At the DFT (PBEsol) level, Rh3W (space group P6_3/mmc, hexagonal) shows a phonon contribution to the basal-plane electrical resistivity at room temperature of 20.48 μΩ cm, a phonon-limited resistivity along the c axis at room temperature of 16.96 μΩ cm, an electron-phonon interaction constant lambda of 0.372 and a 300 K electron mean free path of 6.992 nm.